Computed values

With r2SCAN, we obtain for Cu4P (copper phosphide) (space group I4/m) a lowest ω_opt(Γ) (< 0 if imaginary) of 22.13 cm⁻¹.